Task: estimate the r²SCAN result for the O–O complex (O_N–O_N) in wurtzite aluminum nitride [P63mc] (charge 0, C1 symmetry).
Answer: mean O–Al distance over 3 neighbors of the defect O with the shorter nearest-Al distance 1.810 Å, mean bond length d_O–Al over 3 bonds of the defect O whose shortest bond to Al is the longer of the two 1.854 Å and total magnetic moment (spin contribution) 0 μ_B